{"compound": "CuGaIrZn", "space_group": "F-43m, No. 216", "method": "r2SCAN", "plasma frequency [eV]": 7.61, "rms Fermi velocity [×10⁵ m/s]": 8.82, "resistivity times mean free path [×10⁻¹⁶ Ω m²]": 8.20}
{"compound": "As3GaLa2Pt4", "space_group": "P-4m2, No. 115", "method": "r2SCAN", "states at Fermi level with spin-orbit coupling [per eV per atom]": 0.39}
{"compound": "Sc2Co4GaGe3", "space_group": "P-4m2", "method": "r2SCAN", "plasma frequency [eV]": 2.29, "rms Fermi velocity [×10⁵ m/s]": 1.89, "resistivity times mean free path [×10⁻¹⁶ Ω m²]": 20.0, "lowest plasma frequency [eV]": 1.80, "highest plasma frequency [eV]": 2.50, "resistivity times mean free path along best axis [×10⁻¹⁶ Ω m²]": 17.2}
{"compound": "Ti4Cu2O", "space_group": "Fd-3m", "method": "r2SCAN", "states at the Fermi level [per eV per atom]": 0.57}
{"compound": "AgLa2Ni3Sn4", "space_group": "P-4m2, No. 115", "method": "r2SCAN", "plasma frequency [eV]": 4.39, "rms Fermi velocity [×10⁵ m/s]": 5.69, "resistivity times mean free path [×10⁻¹⁶ Ω m²]": 15.0, "lowest plasma frequency [eV]": 3.79, "highest plasma frequency [eV]": 4.65, "resistivity times mean free path along best axis [×10⁻¹⁶ Ω m²]": 13.1}
{"compound": "AuInGa2", "space_group": "R3m", "method": "r2SCAN", "states at Fermi level with spin-orbit coupling [per eV per atom]": 0.33}
{"compound": "BBi2Nb4", "space_group": "I4/m, No. 87", "method": "r2SCAN", "formation energy [eV per atom]": -0.28}
{"compound": "Ca6GaMg5", "space_group": "Immm, No. 71", "method": "r2SCAN", "colour CIELAB (L*)": 83, "colour CIELAB (a*)": -3, "colour CIELAB (b*)": 3, "colour CIELAB (C*)": 5}
{"compound": "Cs2O4Rb2Ru", "space_group": "C2/m, No. 12", "method": "r2SCAN", "net magnetic moment [μB per atom]": 0.00}
{"compound": "K2Rh3S4", "space_group": "Fmmm, No. 69", "method": "r2SCAN shifted to the HSE06 gap", "calculated onset above band gap [eV]": 0.59, "onset of direct absorption at 10 per μm [eV]": 2.39, "direct absorption at 589 nm [per μm]": 4.3, "efficiency of an ideal solar cell 0.5 μm thick by direct absorption [%]": 15.8}
{"compound": "CuNa2O10Si4", "space_group": "P-1, No. 2", "method": "r2SCAN+U", "calculated least direct gap [eV]": 3.00}
{"compound": "As4CsF13", "space_group": "I-4, No. 82", "method": "r2SCAN", "bulk over shear modulus": 2.33, "longitudinal sound speed [km/s]": 2.58, "transverse sound speed [km/s]": 1.35, "mean sound speed [km/s]": 1.51, "Debye temperature [K]": 175, "minimum lattice thermal conductivity [W/(m K)]": 0.44}
{"compound": "Pr8CoGa3", "space_group": "P63mc", "method": "r2SCAN", "elastic constant (C11) [GPa]": 65.9, "elastic constant (C12) [GPa]": 49.6, "elastic constant (C13) [GPa]": 35.8, "elastic constant (C33) [GPa]": 44.0, "elastic constant (C44) [GPa]": 29.9}
{"compound": "SrYIn6", "space_group": "P4/mmm", "method": "r2SCAN", "formation energy [eV per atom]": -0.45}
{"compound": "N3Na2Re", "space_group": "Cmc21, No. 36", "method": "r2SCAN shifted to the HSE06 gap", "refractive index at long wavelengths": 2.21, "electronic permittivity": 4.89, "refractive index at 589 nm": 2.35, "birefringence at long wavelengths": 0.109, "birefringence at 589 nm": 0.129, "Abbe number": 9.8}
{"compound": "Cl6KLaLi2", "space_group": "R3, No. 146", "method": "r2SCAN+rVV10", "volume [Å³ per atom]": 24.1}